Si dangling bond (backed by three C) with B in place of the Si near the interface of nitrided SiO2 on the polar faces of 4H-SiC, 0.7 Å inside 4H-SiC at interface 1 with nitrided SiO₂ (Si face, (0001)) by hybrid DFT (HSE06) (remark: one site in one model; shallow levels aren't counted) => energetically favoured defect charge q throughout the energy gap of 4H-SiC 0.00 e